Calculated properties

At the DFT-r2SCAN level, LaV₂Cu₂ (space group P3̄m1) (remark: the magnetic order is undecided) shows a net magnetization of 0.0 μB/atom. According to r2SCAN+U, Ni2W2SiO10 (space group Cc) has a net magnetization of 0.0 μB/atom.